Computed values

GGA-PBEsol predicts that monoclinic GeSi₄C (space group Cm) has an energy of formation of 0.18 eV per atom.